Calculated properties

r2SCAN+SOC run on intermetallic Ba2Pt4InSn (space group P-3m1), (10-10)-oriented surface, 12.0 Å thick finished: density of states within about 0.2 eV of the Fermi level = 0.548 states/eV per atom
GGA-PBEsol run on intermetallic YIrZn (space group P31m), Gd dopant on an Y site, sublattice concentration 1/9 finished: substitution energy = 0.0 eV
GGA-PBEsol run on intermetallic Zn4Ga (space group C2/m) finished: bulk modulus = 78 GPa
PET-OMat-S (machine-learned potential) run on WMo3Se3Te5 (space group P1), Br substituting for Te (site 2 of 5), 1 in 10 (remark: doubtful: it includes the strain energy of another functional's geometry) finished: substitution energy = 0.2 eV